Simulation summary

With r2SCAN on HSE06 geometries, we obtain for substitutional nickel on the titanium site in tetragonal TiSrO₃ (I4/mcm) (charge -1, spin 1/2, about C1 symmetry, nucleus: Ti with 6 O at 1.84 to 2.04 Å, 3.88 Å from the atom with the most spin, mean of 2 alike) (remark: hardly checked against measurements for such a metal; some of the distortion may be the host's own; in a test radical the isotropic part was over 25% off the all-electron value) an isotropic ⁴⁷Ti hyperfine coupling a of -8.90 MHz and an axial ⁴⁷Ti hyperfine coupling b (A∥ = a + 2b) of -1.12 MHz. Calculations on an O atom (bonded to 1 In, 1 Ga and 2 Zn; 3.05 Å from the defect) at interstitial H (charge +1; as a hydroxyl; nearest metals Ga at 2.3 Å, In at 2.5 Å, Ga at 2.8 Å, In at 2.9 Å and Zn at 3.0 Å) in a-In–Ga–Zn–O with cation ratio In:Ga:Zn = 5:1:3 with r2SCAN (remark: such values missed their lab check; a learned potential made the glass; includes a lasting rearrangement of the glass) yield a quadrupole coupling C_Q of ¹⁷O of 3.77 MHz and a field-gradient asymmetry η of 0.50.